Calculated properties

- CuIr [I41/amd]: DFT (r2SCAN) Debye temperature from elastic wave velocities 335.9 K
- Ga5NP4 [Imm2]: GFN1-xTB (tight binding) Debye temperature from elastic wave velocities 384.4 K
- AuPd2Ta [I4/mmm]: HISS Debye temperature from elastic wave velocities 298.1 K
- Ba4SSe3 [R-3m]: DFT (r2SCAN) Debye temperature from elastic wave velocities 223.6 K